Task: estimate the GGA-PBEsol result for the (112̄0) face of InBP₂ (space group P3m1) (5.5 Å film) (remark: doubtful: it includes the strain energy of another functional's geometry).
Answer: surface energy 0.36 J/m2

Q: What does SevenNet-l3i5 (machine-learned potential) give for the (112̄0) face of In₂CO (space group R3m) (9.2 Å film)?
A: The surface energy is 0.99 J/m2.

Q: What does vdW-DF give for the (100) face of TaVP₂ (space group Imm2) (9.7 Å film)?
A: The density of states within about 0.2 eV of the Fermi level is 0.691 states/eV per atom.

Q: What does GGA-PBE give for Co3NiCu (space group Imm2)?
A: The density of states within about 0.2 eV of the Fermi level is 1.057 states/eV per atom, the spin polarisation near the Fermi level is -69.61 % and the largest spin moment on one atom is 1.688 μB.

Q: What does PBE+D3(BJ) give for a 2D sheet of ScSbSeTe₂ (space group R3m) (3 layers) (remark: doubtful)?
A: The work function is 5.64 eV.

Task: estimate the SevenNet-0+D3(BJ) (machine-learned potential) result for the (0001) face of NaMo₃Se₃ (space group P6₃/m) (11.3 Å film).
Answer: surface energy 1.14 J/m2

Task: estimate the GGA-PBEsol result for Cs2AgInCl2F4 (space group I4/mmm).
Answer: hole mass (harmonic mean over directions) 1.263 m_e

Q: What does GGA-PBEsol give for the (101̄0) face of Bi₂Se (space group P3̄m1) (7.2 Å film)?
A: The work function is 3.95 eV.